Computed values

According to r²SCAN with HSE06 band edges, As substituting for Si (As_{Si}) in Zn₂SnSiP₄ (space group I4̄) has a charge-state transition level (0/+1) referenced to the VBM of 1.30 eV, a charge-state transition level (0/+1) under the CBM of 0.65 eV, a charge-state transition level (-1/0) referenced to the VBM of 1.71 eV and a charge-state transition level (-1/0) under the CBM of 0.24 eV.
According to HSE06, the Ge–Zr complex (Ge_{Al}–Zr_{Al}) in alpha-Al₂O₃ (space group R3̄c) (remark: some electrons of Ge_Al–Zr_Al(-3) may be the host's own; some electrons of Ge_Al–Zr_Al(-4) may be the host's own; Ge_Al–Zr_Al(-4) may not be converged; the host may rearrange around Ge_Al–Zr_Al(-4)) has a charge-state transition level (-4/-3) referenced to the VBM of 8.04 eV and a charge-state transition level (-4/-3) under the CBM of 0.07 eV.
According to HSE06, interstitial Cd in wurtzite CdS (space group P63mc) (remark: further charges may be stable) has a charge-state transition level (+1/+2) referenced to the VBM of 1.90 eV, a charge-state transition level (+1/+2) under the CBM of 0.33 eV, a charge-state transition level (0/+1) referenced to the VBM of 2.12 eV and a charge-state transition level (0/+1) under the CBM of 0.11 eV.
According to HSE06, In substituting for Cd (In_{Cd}) in ordered Cd₀.₅Zn₀.₅S (space group Pmc2₁) (remark: further charges may be stable) has a charge-state transition level (0/+1) referenced to the VBM of 2.58 eV and a charge-state transition level (0/+1) under the CBM of 0.03 eV.
According to r²SCAN with HSE06 band edges, Cu vacancy in CuPN2 (space group I-42d) (remark: further charges may be stable) has a charge-state transition level (-1/0) referenced to the VBM of 0.55 eV and a charge-state transition level (-1/0) under the CBM of 2.74 eV.
At the HSE06 level, Ga vacancy in GaAl7O12 (space group R-3) (remark: further charges may be stable) shows a charge-state transition level (+2/+3) referenced to the VBM of 0.34 eV, a charge-state transition level (+2/+3) under the CBM of 7.11 eV, a charge-state transition level (+1/+2) referenced to the VBM of 0.81 eV, a charge-state transition level (+1/+2) under the CBM of 6.64 eV, a charge-state transition level (-1/+1) referenced to the VBM of 1.62 eV and a charge-state transition level (-1/+1) under the CBM of 5.83 eV.
At the DD-RSH-CAM level, a K interstitial (Kᵢ) in KScO₂ (space group R3̄m) (remark: further charges may be stable) shows a charge-state transition level (0/+1) referenced to the VBM of 6.72 eV and a charge-state transition level (0/+1) under the CBM of 0.42 eV.
At the DD-RSH-CAM level, W substituting for Zr (W_{Zr}) in ZrO₂ (space group P4₂/nmc) shows a charge-state transition level (-4/-3) referenced to the VBM of 5.80 eV and a charge-state transition level (-4/-3) under the CBM of 0.85 eV.